Calculated properties

NH₂/H-terminated Si(100)-(2×1) (one of each per dimer, all NH₂ on the same side of the dimer row), those unreacted Si-H bonds that were held in place (3 per cell) around the step N-H* + SiMe3(NMe2) → N-SiMe3* + HNMe2, slab model with a cell area of 1.2 nm² by finite-field PBEsol (remark: not checked against measurements; the product may have lower forms; each bond is taken as a local mode) → total integrated IR intensity of their stretching bands after the step (out-of-plane polarization) 46 km/mol
atomic N on bare a-Al₂O₃, areal density of adsorbates: 0.90 nm⁻² by ωB97M-V//r2SCAN+rVV10 (remark: not checked against measurements; one small patch, and a learned potential made the glass) → adsorption energy (negative if bound) -1.10 eV, adsorption energy with respect to 1/2 N₂(g) 3.91 eV
fluorinated m-ZrO₂(1̄11) with 18.0 F/nm², ligand transfer F* + Zn(C2H5)2 → C2H5* + ZnF(C2H5), which hands C2H5 to a top Zr atom (originally bonded to 5 F and 3 O), in-plane supercell area: 1.33 nm2 by r2SCAN+rVV10 (remark: not checked against measurements; the starting site has a lower form; the surface is metastable, as it has a lower form) → E_ads of the reactant prior to reaction (more negative = stronger binding) -0.60 eV, overall reaction energy, separated reactants to separated products 1.00 eV, energy of the adsorbed products relative to the separated reactants, before desorption -0.10 eV, desorption energy of the product molecule 1.10 eV
alpha-cristobalite SiO₂ (101) surface carrying 4.9 × 10¹⁴ single silanols/cm², band of the bend of OH bonded to Si (mixed with the Si-O stretch of OH bonded to Si; motion of the slab's own bonds; the higher in wavenumber of 2 such; 4 modes per cell) at the reacting site before the step O-SiMe3* + AlCl3 → O-AlCl2* + SiMe3Cl (earlier: SiMe3(NMe2) binds at O-H and loses NMe2 as HNMe2), slab model with a cell area of 1.6 nm² by r2SCAN+rVV10 → weight of the assigned motion in the band 55 %
a-In-Zn-O (cation ratio In:Zn = 5:1), O atom (bonded to 4 In; 3.86 Å from the defect) at interstitial H (charge -1; as H on metal; nearest metals In at 1.7 Å, In at 1.8 Å, In at 2.7 Å, Zn at 3.4 Å and Zn at 3.6 Å) by HSE06 on r2SCAN geometries (remark: such values missed their lab check; a learned potential made the glass; usually not the lowest form at this charge) → electric quadrupole coupling constant C_Q of the O-17 nucleus 1.56 MHz
aluminum nitride, beryllium dopant on an aluminum site adjacent to a silicon dopant on an aluminum site (Be_{Al}–Si_{Al}), charge +1, spin 1/2, about Cs symmetry, nucleus: N with 3 Al at 1.89 Å, with the most spin by hybrid DFT (HSE06) → smallest-magnitude principal value of the ¹⁴N hyperfine tensor -13.7 MHz, intermediate-magnitude principal value of the ¹⁴N hyperfine tensor -13.7 MHz, largest-magnitude principal value of the ¹⁴N hyperfine tensor 92.5 MHz, core-polarization contribution to the ¹⁴N isotropic hyperfine coupling constant -35.1 MHz
bare Si0.5Ge0.5(100), with buckled dimers (p(2×2)), surface Si atom (bonded to 3 Ge, and to Br of the adsorbate; 0.5 Å below the adsorbate-free surface's top heavy atom) beside reacted HBr (split into Br (on Si) and H (on Ge)), coverage 0.82 per nm² by r2SCAN ΔSCF on r2SCAN+rVV10 geometries (remark: its lab check passed, but had no case like this; one random arrangement of the alloy; other products may be lower) → Si 2p3/2 binding energy (referenced to the vacuum level of the adsorbate-free surface, calibrated to one measured line) 104.91 eV, ΔBE(Si 2p3/2) vs. the substrate peak 0.70 eV, initial-state term of ΔEB(Si 2p3/2) relative to the substrate line 0.56 eV, Si 2p3/2 final-state shift vs. the substrate line 0.14 eV
Na-B co-doped wurtzite ZnO with 8.33% Na and 8.33% B on the cation sites, cell and ions relaxed to zero stress, single Zn₄₀Na₄B₄O₄₈ SQS cell by DFT (r2SCAN) (remark: not checked against measurements) → k_t² 10.6 %
sphalerite (zinc sulfide), Gaᵢ diffusion, path: the lowest for long-range travel, charge +3 by DFT (r2SCAN) (remark: not checked against measurements) → migration energy barrier 2.05 eV
initially bare amorphous InGaZnO4, then modified (added HCl: 1.7 per nm²), recoil ejection of Cl from the surface, kick along the outward normal to the Cl atom, which has 1 Cl-Ga bond to the surface and lies 0.61 Å below the highest atom, 1.16 nm² cell at 0 K by HSE06 on r2SCAN geometries (remark: not checked against measurements; a learned potential made the glass) → vertical dissociation energy for removing a neutral chlorine atom at fixed geometry 4.39 eV
polar orthorhombic (Pca21) HfO2 with In on 6.25% of the cation sites and compensating vacancies on 1.56% of the O sites, (111) film at -2% biaxial strain, one quasi-random Hf30In2O63 cell, uniform polarization reversal with the polar and spacer layers swapping roles by DFT (r2SCAN) (remark: not checked against measurements) → ferroelectric switching barrier 46.9 meV per formula unit, energy offset of the reversed-polarization state from the starting state, without dopant migration 13.5 meV per formula unit, ferroelectric polarization Ps along c, half of the total reversal 2P_s 51.4 μC cm⁻²
aminated monoclinic HfO₂(001) covered with bridging NH₂ (3.8 per nm²) and bridging OH (3.8 per nm²), band of the twist of NH2 bonded to two Hf (mixed with the wag of NH2 bonded to two Hf; one mode per cell) at the reacting site before the step N-H* + SiMe3(NMe2) → N-SiMe3* + HNMe2, slab model with a cell area of 1.1 nm² by DFT (PBEsol) (remark: such values missed their lab check in r2SCAN+rVV10; less sure, as it couples to atoms that were held) → harmonic frequency 664 cm⁻¹
single Os atom adsorbed on Ir(100) by r2SCAN+rVV10 (remark: this method missed its lab check on metal adatoms) → Eb of the adatom relative to the free atom (negative = bound) -7.176 eV
non-crystalline HfO₂ layer over a non-crystalline InGaZn₄O₇ underlayer, O atom (bonded to 1 Ga at 1.80 Å and 2 Zn at 1.91 to 2.00 Å; 0.8 Å from the defect's centre; 2.6 Å into the amorphous InGaZn4O7 from the interface) at an O vacancy (charge +2; 2.0 Å into the amorphous InGaZn4O7 from the interface) in a stack by r2SCAN ΔSCF on HSE06 geometries (remark: atoms' shifts narrowly missed their lab check; one small model of the interface; includes a wider rearrangement of the stack; atoms move off their sites) → O 1s core-level shift (CLS) referenced to the same atom in the defect-free cell 0.31 eV
product complex of the gas-phase protolysis Al(CH3CH(CH3)O)(CH3)2 + CH3OH → Al(CH3O)(CH3)2 + CH3CH(CH3)OH, calculated as a singlet by PBE0-D3(BJ)//ωB97X-D3(BJ) (remark: not checked against measurements) → enthalpy relative to the separated reactants at 298 K -86.2 kJ mol⁻¹
the gas-phase dissociation TiCl3(NSi2H6) → TiCl2(NSi2H6) + Cl by CCSD(T)//ωB97X-D3(BJ) (remark: not checked against measurements; some of this molecule's thresholds have a large triples correction) → bond dissociation energy at 0 K 4.20 eV
initially unpassivated TiN(100) with oxygen adsorbed to an areal density of 16.8 atoms/nm², removal of one surface atom as Ti(g), in-plane supercell area: 0.71 nm2 by RPBE//r2SCAN+rVV10 (remark: not checked against measurements; a rebuilt layer, which a real surface needn't reach; an upper bound; the slab may be too thin) → minimum removal energy over the sites sampled, any ligands coming from the surface 11.18 eV
an N vacancy with added 2 H near the interface of Si3N4 on the polar faces of GaN, 1.4 Å into the amorphous Si3N4 from interface 2, the N face, (000-1), of GaN against Si3N4 by DFT (r2SCAN) (remark: one site in one model; this method missed its lab check) → N-H bond length, charge state +1 1.024 Å, harmonic N-H stretch wavenumber, charge state +1 3394 cm⁻¹, anharmonically corrected N-H stretching frequency, q = +1 3241 cm⁻¹, harmonic ω(N-D) at charge state +1 2480 cm⁻¹, anharmonic N-deuterium stretching vibrational frequency in the +1 charge state 2398 cm⁻¹
hydroxyl-terminated wurtzite ZnO(0001) with bridging OH at a surface density of 5.6 nm⁻², Cl atom (bonded to 2 Zn of the surface) of reacted TaCl5 (split into Cl4Ta (on O and Zn) and Cl (on Zn)), adsorbed at an areal density of 0.92/nm² by PBEsol ΔSCF on r2SCAN+rVV10 geometries (remark: its lab check passed, but had no case like this; the slab has an unscreened polarization field; the slab's own field lowers the top's lines by roughly 0.2 eV against the substrate's; other products may be lower) → Cl 2p3/2 binding energy (referenced to the vacuum level of the adsorbate-free surface, calibrated to one measured line) 201.55 eV
H-precovered InN(0001), reaction site excepted, reaction GeH4(g) + NH2* → NH(GeH3)* + H2(g) (exchange with a surface group; the two bonds swap partners) at a surface In atom, H coverage of 3/4 monolayer, adjacent In-H group, surface supercell of 1.30 nm² by r2SCAN+rVV10 (remark: the surface rearranged as it relaxed) → d_Ge-N (new bond, final state) 1.89 Å
zirconium silicate (space group I4₁/amd), nitrogen dopant on an oxygen site adjacent to a phosphorus dopant on a silicon site (N_{O}–P_{Si}), most stable configuration of each charge state by DD-r2SCAN (remark: not checked against measurements) → (0/+) CTL above the VBM 2.44 eV, ∂(ε(+1/0) − E_VBM)/∂P -6 meV/GPa, rate of change with pressure of EC − ET for the (+1/0) level 33 meV/GPa
the reaction SiClF2* → SiF2* + Cl* on Si-terminated ZrSi2(021) (axes c < a < b) by r2SCAN+rVV10//rev-vdW-DF2 (remark: not checked against measurements) → energy of reaction with all species adsorbed separately -0.62 eV
a-Ga-Zn-O (cation ratio Ga:Zn = 1:5), Ga atom (bonded to 5 O at 1.86 to 2.01 Å), non-defective cell, melt-quench realization 6 by HSE06 on r2SCAN geometries (remark: such values missed their lab check; a learned potential made the glass) → ⁷¹Ga quadrupolar coupling constant C_Q 4.0 MHz
c-indium oxide, silicon dopant on an indium site adjacent to a silicon dopant on an indium site (Si_{In}–Si_{In}), most stable configuration of each charge state by DD-r2SCAN (remark: not checked against measurements) → lowest principal value of the elastic dipole tensor for q = +2, EF = E_VBM (positive = expansive) -27.7 eV, middle eigenvalue of the elastic dipole tensor, charge state +2, EF at the valence band maximum (positive for lattice expansion) -21.3 eV, P_max(q = +2, EF = E_VBM), largest eigenvalue of the elastic dipole tensor (positive = expansion) -12.2 eV
InN (P63mc) with Si on 6.25% of the In sites (2.0×10²¹ cm⁻³), periodic array of neutral dopants, at the undoped r2SCAN lattice, no spin-orbit coupling by TASK on r2SCAN geometries (remark: the same calculation in HSE06 missed its lab check) → calculated band gap change of the undoped host at the same electron concentration in a jellium background -0.103 eV, absorption-edge blueshift for the pristine host with as many added electrons and a uniform compensating background 2.265 eV, m*_opt (undoped host + jellium, same electron concentration) 0.525 m0, bare plasma energy of the jellium-doped host at the same electron density 2.29 eV
an α-In2Se3-type monolayer of GaInTe3 (Te-Ga-Te-In-Te from the bottom), the polar form is the one with its fourfold metal below, in the reversed form with its fourfold metal above, on the polar form's lattice by r2SCAN+rVV10 (remark: not checked against measurements; the reversed form is unstable) → calculated E_gap 0.51 eV
near-interface Ga dangling bond backed by three N, HfO₂ on GaN(0001), 0.7 Å into the GaN from interface 1, the Ga face, (0001), of GaN against HfO2, total charge 0, reaction: Ga-H + H′2 → Ga-H′ + HH′ by DFT (r2SCAN) (remark: one path at one site in one model; not checked against measurements) → activation barrier in the forward direction 1.51 eV, energy of the transition state relative to the final state 1.51 eV, ΔE = E_final − E_initial 0.00 eV
gaseous MoF3Cl2, name: dichlorotrifluoromolybdenum by G0W0@ωB97X-D3(BJ)//ωB97X-D3(BJ) (remark: not checked against measurements) → binding energy of occupied level 19, counted from the highest, with levels of like energy grouped 25.2 eV, binding energy of occupied level 20, counted from the highest, with levels of like energy grouped 26.0 eV, binding energy of occupied level 21, counted from the highest, with levels of like energy grouped 35.8 eV, binding energy of occupied level 22, counted from the highest, with levels of like energy grouped 37.3 eV
gas-phase SnCl₂···In(CH₃)₃ adduct formed prior to ligand exchange to Sn(CH₃)Cl and In(CH₃)₂Cl, calculated as a singlet by ωB97X-D3(BJ) → S − ΣS(free reactants) at 298 K, 1 bar -165.0 J/(mol K), Sn–In distance for the extra bond between the two reactants 2.93 Å, Mayer bond order of the additional Sn–In bond between the two reactants 0.30, Hirshfeld charge of the first reactant fragment -0.07 e
ordered inverse spinel zinc orthostannate (space group P4₁22), interstitial tungsten atom (Wᵢ), optimal growth conditions for doping, W at -1.16 eV on a chemical-potential scale where the pure element is 0 by r2SCAN with HSE06 band edges (remark: a lower state may be missing; the guest may have taken a host atom's site; an unsure finite-size correction; not checked against measurements) → energy of formation for net charge +6 with the electron chemical potential at the VBM -8.25 eV, energy of formation for net charge +5 with the electron chemical potential at the VBM -7.39 eV
the aqueous cleavage of the Si-H bond of Si(SiH3)F2-H (a cluster model of silicon) by acid hydrolysis with H3O⁺, 3 further explicit waters, etchant at 1 mol/L, associative path by r2SCAN-D4/SMD//B3LYP-D4 (remark: this method missed its lab check; the change with temperature is unreliable; probably too high, as the hydronium must stay beside the bond) → log10 of the Eyring rate constant per bond (s⁻¹) at 80 °C and 1 M etchant -0.3, log10 of the Eyring rate constant per bond (s⁻¹) at 160 °C and 1 M etchant 0.2
CdS:I (wurtzite, P6₃mc) with I replacing 2.78% of the S atoms (5.5×10²⁰ cm⁻³), regular array of uncharged dopant atoms, r2SCAN+rVV10-optimized cell of the undoped host, spin-orbit effects omitted by LAK on r2SCAN geometries (remark: not checked against measurements) → εF − εc for rigid undoped-host bands at matched electron concentration 0.887 eV, Fermi-level DOS of the undoped crystal in the rigid-band approximation (RBA) at the same electron density n 1.3e+21 per eV per cm³